DFT results

Task: estimate the PBEsol result for Zr4WC5 (R-3m, rhombohedral) (+1.2% [0001] uniaxial strain).
Answer: V/N 12.2 Å3/atom